compound	functional	remark	E(S = 1/2) − E(S = 3/2) [kJ/mol]
gaseous Ir(NH2)2F4	PBE0-D3(BJ)//ωB97X-D3(BJ)	the doublet is spin-contaminated, so the true gap may be twice this; strong spin-orbit coupling is left out	28.6